* N_Si + H near the Si2N2O/Si(001) interface, at a depth of 3.9 Å in the Si from interface 1: r2SCAN (remark: one site in one model; includes a wider rearrangement of the stack; not checked against measurements) binding energy EB in the n-type limit (EF at the Si CBM, reference: H interstitial 8.4 Å into the Si, positive means bound) 2.71 eV